Calculated properties

Formula & Symmetry & Case & Theory & Median energy of optical excitations [eV] \\
\hline
PbS2 & Pnnm & - & DFT (r2SCAN) & 4.077 \\
PbSeS & #10 & 1 + 1 superlattice & rSCAN & 3.598 \\
Sc2AlGaN4 & Pm & 2 + 2 superlattice & DFT (PBEsol) & 6.124 \\
Ba$_2$CPNBr$_2$ & #8 & - & MS2 & 7.142 \\
Cu2GeSSe2 & Cmc21 & - & hybrid DFT (HSE06) & 4.196 \\
K6 O1 S1 Se1 & No. 164 & (2+2) SL & hybrid DFT (HSE06) & 7.093 \\
RbKO2 & C2/m & 2 + 2 superlattice & PBE0 & 13.15 \\
AlGaTe$_3$ & #44 & 1 + 1 superlattice & PBE0 & 6.003 \\
BaSrCd2Bi2H2 & P21/m & 2 + 2 superlattice & hybrid DFT (HSE06) & 3.378 \\
reidite (zirconium silicate) & - & - & DD-RSH-CAM & 12.81 \\
Mg2HgAs2 & P3m1 & - & hybrid DFT (HSE06) & 3.467 \\
Sr$_2$MgZnP$_2$F$_2$ & #11 & 2 + 2 superlattice & DFT (r2SCAN) & 5.049 \\
BaPbTi$_2$O$_6$ & #99 & 1 + 1 superlattice & DFT (PBEsol) & 5.798 \\
post-perovskite magnesium metagermanate & #63 & - & DFT (PBEsol) & 10.25 \\
cubic CaTiO3 & Pm-3m & - & DFT (PBEsol) & 5.962 \\
RbCuC2 & P4/mmm & - & DFT (PBEsol) & 4.104 \\
Mg$_3$ZnSe$_2$S$_2$ & #6 & 2 + 2 superlattice & hybrid DFT (HSE06) & 7.595 \\
BaCaMg$_4$Sb$_4$ & #67 & 2 + 2 superlattice & DFT (PBEsol) & 2.599 \\
alpha-PbO2-type tin dioxide & - & - & HSE06+BSE & 8.337 \\
Ba$_2$CPNIBr & #8 & 1 + 1 superlattice & hybrid DFT (HSE06) & 7.421 \\
Zr$_2$HfGeO$_8$ & #82 & 1 + 1 superlattice & LAK & 9.086 \\
BaHgO$_2$ & #166 & - & DFT (r2SCAN) & 7.013 \\
TiGeO$_4$ & #113 & 2 + 2 superlattice & DFT (PBEsol) & 6.387 \\
CaMgPN3 & Cm & 2 + 2 superlattice & hybrid DFT (HSE06) & 9.833 \\
ordered Sn$_{0.5}$Ge$_{0.5}$O$_2$ & #65 & - & mBJ & 11.58 \\
ordered Si$_{0.5}$Ge$_{0.5}$ & #4 & 2 + 2 superlattice & DFT (r2SCAN) & 2.879 \\
Pb$_3$SnSe$_2$Te$_2$ & #8 & - & DFT (r2SCAN) & 2.414 \\
Ba$_2$ZnHgO$_4$ & #11 & 2 + 2 superlattice & RS-DDH & 10.02 \\
AgAuO2 & P2/m & 1 + 1 superlattice & r2SCAN+D3(BJ) & 1.717 \\